First-principles data

NdTcB2O8 (P1) by r2SCAN+rVV10 -> cell volume per atom 15 Å³/atom